Calculations on the reaction Ge2H6(g) → GeH3* + GeH3* (dissociative adsorption) at two bonded surface atoms (bare Ge and bare Ge) on otherwise hydrogen-terminated Si(110) surface (surface supercell of 1.25 nm²) with RPBE//r2SCAN+rVV10 (remark: not checked against measurements; other bonds change too; the product isn't quite the equation's) yield an overall reaction energy, from the separated reactants to the product of 0.46 eV.
Calculations on the reaction TiI* → Ti* + I* on Si-terminated TiSi(210) (axes b < c < a) with RPBE//rev-vdW-DF2 (remark: this method puts whole depositions too far uphill) yield an energy change of the surface reaction, each species adsorbed on its own of 1.16 eV.
Calculations on CO* -> C* + O* on Si-terminated CoSi₂(111) with r2SCAN+rVV10//rev-vdW-DF2 (remark: not checked against measurements; the surface itself rearranges) yield an energy change of the surface reaction, each species adsorbed on its own of 1.55 eV.
Calculations on the reaction H* + H* → H2(g) (recombinative desorption) at facing atoms of two dimer rows (Si-H and Si-H) on Si(001)-(2×1)-H surface (surface supercell of 2.36 nm²) with r2SCAN+rVV10 (remark: not checked against measurements) yield a net reaction energy to the desorbed, separated products of 2.34 eV, a reaction energy to the adsorbed products, before desorption of 2.31 eV and a desorption energy of the gas-phase product of 0.03 eV.
With r2SCAN+rVV10//rev-vdW-DF2, we obtain for the reaction Mo((CH3)3CN)* → Mo(CH3C(CH2)(CH3)N)* + H* on Mo(111) (remark: this method puts whole depositions too far uphill) an energy change of the surface reaction, each species adsorbed on its own of -0.18 eV.
Calculations on the reaction pyrrole → NC4H4* + H* (by N-H scission, opening one of the surface's Si-O bonds) on methylated a-SiO₂ (SiOCH model) with 2.8 Si-CH₃ and 1.4 OH per nm² (supercell area of 1.45 nm²) with optB88-vdW//r2SCAN+rVV10 (remark: not checked against measurements; one patch of a glass that a learned potential made; the slab may have a lower form) yield a reaction energy from the separated reactants to the adsorbed products of 1.00 eV.
With r2SCAN+rVV10//rev-vdW-DF2, we obtain for the reaction CCH2CH2CH(O)CHC* → CCH2CHCH(O)CHC* + H* on Ru(0001) (remark: not checked against measurements) an energy change of the surface reaction, each species adsorbed on its own of 0.44 eV.
Calculations on the etch step *TaCl3 + *Cl → TaCl4(g) (the Ta is an adatom, and takes Cl from the terrace) on Ta(110) bearing 0.8 terrace Cl per nm² (cell area 1.23 nm²) with r2SCAN+rVV10 (remark: not checked against measurements; its electronic state is in doubt) yield a reaction energy to the adsorbed products, before desorption of 0.75 eV.
Calculations on the reaction Ti(N(CH3)2)3(Cp)* + H* → Ti(N(CH3)2)2(Cp)* + HN(CH3)2* on Si-terminated C49-TiSi2(021) (axes a < c < b) with optB88-vdW//rev-vdW-DF2 (remark: this method puts whole depositions too far uphill) yield an energy change of the surface reaction, each species adsorbed on its own of -0.86 eV.
Calculations on the dissociation of adsorbed CH₃CH₂CH₂CH₃ into adsorbed CH₃CH₂CH₂CH₂ and H on the N/Ti-terminated TiN(100) surface with rev-vdW-DF2 (remark: not checked against measurements) yield an energy change of the surface reaction, each species adsorbed on its own of 1.08 eV.
With HSE06-D3(BJ)//r2SCAN+rVV10, we obtain for the reaction Co(CO)3(NO) → Co(CO)2(NO)* + CO on a-Si₃N₄ with an areal density of 4.3 per nm² for NH₂ and 4.3 per nm² for NH (supercell area of 1.16 nm²) (remark: not checked against measurements; its edge-sharing tetrahedra may be unusually reactive; its electronic state is in doubt; one patch of a glass that a learned potential made; the slab has a lower form) a reaction energy from the separated reactants to the adsorbed products of -0.21 eV, an energy of the separated products relative to the separated reactants of 0.03 eV and an E_des of the gaseous product of 0.24 eV.
With r2SCAN+rVV10//rev-vdW-DF2, we obtain for the reaction NbBr5* + SiI3* → NbBr4* + SiBrI3* on Si-terminated NbSi2(10-12) (remark: this method puts whole depositions too far uphill) an energy change of the surface reaction, each species adsorbed on its own of 0.50 eV.
Calculations on the reaction Cu(P(CH3)3)(acac)* → Cu(P(CH3)3)* + acac* on Al-terminated θ-CuAl2(001) (acac: acetylacetonate) with r2SCAN+rVV10//rev-vdW-DF2 (remark: this method puts whole depositions too far uphill; a bond is so stretched that an adsorbate may be little more than its pieces; the surface itself rearranges) yield an energy change of the surface reaction, each species adsorbed on its own of -0.76 eV.
Calculations on CH₂NH₂* → CH₂* + NH₂* on Al-terminated RuAl(100) with r2SCAN+rVV10//rev-vdW-DF2 (remark: not checked against measurements) yield an energy change of the surface reaction, each species adsorbed on its own of -0.02 eV.
With r2SCAN+rVV10, we obtain for the etch step (*Ge)GeF3 + HF(g) + HF(g) → *GeH + GeF4(g) + HF(g) (HF breaking the last Ge-Ge back bond, with a second HF as the proton's relay; once the site has reacted with 2 HF) on Ge(100)-(2×1), with one H on each dimer atom (1.28 nm² cell) (remark: not checked against measurements; may include the relief of strain in an etched pit; other bonds change too) an energy of the separated products relative to the separated reactants of 1.62 eV.
Calculations on the reaction O-H* + Hf(NMe2)4 → O-Hf(NMe2)3* + HNMe2 (Hf(NMe2)4 = tetrakis(dimethylamido)hafnium) at a full inhibitor layer of acetylacetone (enol) (bound by Hacac + OH* → C5H7O2* + H2O; 3.0 per nm²) on hydroxylated m-ZrO₂(1̄11) with 4.5 × 10¹⁴ bridging OH/cm² (supercell area of 1.33 nm²) with ωB97M-V//r2SCAN+rVV10 (remark: not checked against measurements; the separated products may be too high) yield an energy of the separated products relative to the separated reactants of 0.86 eV.
With r2SCAN+rVV10//rev-vdW-DF2, we obtain for CH₃NCH* ⟶ CH₂NCH* + H* at the Si-terminated (011) facet of IrSi (lattice constants b < a < c) (remark: not checked against measurements) an energy change of the surface reaction, each species adsorbed on its own of 0.65 eV.
With PBE0-D3(BJ) on r2SCAN+rVV10 geometries, we obtain for the reaction Si-N + HF → Si-F + H-N of one molecule with one Si-N bond in silicon-rich hydrogenated amorphous silicon nitride (SiN:H) with 13% H (modelled as Si52N56H16) (at one 1.75 Å bond picked for a low transition state, with the attacked Si bonded to 3 N and 1 Si, and the leaving N to 3 Si at angles of 113° and 116° to the bond) (remark: the same calculation in r2SCAN+rVV10 missed its lab check on reaction energies; the glass is a bond-switching model; the attacked bond doesn't fully break) a net reaction energy E_rxn (reference: molecule in vacuum and empty glass matrix, negative values favorable) of -0.75 eV.
Calculations on the reaction CH2CHCHCCH2* → CH2CCHCCH2* + H* on Si-terminated PtSi(011) (axes b < a < c) with RPBE//rev-vdW-DF2 (remark: not checked against measurements) yield an energy change of the surface reaction, each species adsorbed on its own of 0.74 eV.
Calculations on the reaction Hf(NO3)4 → HfN4O12* (with its ring open) at a full inhibitor layer of aniline (bound by aniline → C6H6N* + ½ H2; 5.4 per nm²), less one molecule per cell, on pristine Cu(111) (supercell area of 1.48 nm²) with r2SCAN+rVV10 (remark: not checked against measurements) yield a reaction energy from the separated reactants to the adsorbed products of -0.50 eV.
Calculations on RuH(PF₃)₂* → RuH(PF₃)* + PF₃* on Ru/Si-terminated RuSi(110) with the CsCl structure with rev-vdW-DF2 (remark: this method puts whole depositions too far uphill) yield an energy change of the surface reaction, each species adsorbed on its own of 0.09 eV.
Calculations on the reaction Ti-O + NH3 → Ti-NH2 + H-O of one molecule with one Ti-O bond in amorphous phase of TiO₂ (attack at the Ti of one TiO6 unit, 2.02 Å bond taken as typical, leaving O shared by 3 Ti at 109° and 129° to this bond) with rev-vdW-DF2 on r2SCAN+rVV10 geometries (remark: the same calculation in r2SCAN+rVV10 missed its lab check on reaction energies; a learned potential made the glass; other bonds change too; the search is unsure in glasses with a metal; the attacked bond doesn't fully break) yield a net reaction energy E_rxn (reference: molecule in vacuum and empty glass matrix, negative values favorable) of 1.51 eV.
With optB88-vdW//r2SCAN+rVV10, we obtain for the reaction O-H* + Hf(MeCp)2Me2 → O-Hf(MeCp)2Me* + CH4 (Hf(MeCp)2Me2 = dimethylbis(methylcyclopentadienyl)hafnium) at a full inhibitor layer of butanethiol (bound by BuSH + OH* → C4H9S* + H2O; 3.3 per nm²) on a-HfO₂ slab with 6.7 surface OH per nm² (supercell area of 1.19 nm²) (remark: not checked against measurements; a surface atom is drawn up, over an unknown barrier; one patch of a glass that a learned potential made) a reaction energy from the separated reactants to the adsorbed products of -0.78 eV and an energy of the separated products relative to the separated reactants of -1.19 eV.
With optB88-vdW//rev-vdW-DF2, we obtain for the reaction Hf(N(CH3)2)(NH)* → Hf(N(CH3)2)N* + H* on Hf/N-terminated HfN(100) (remark: this method puts whole depositions too far uphill; the program warned about an electronic state) an energy change of the surface reaction, each species adsorbed on its own of 0.38 eV.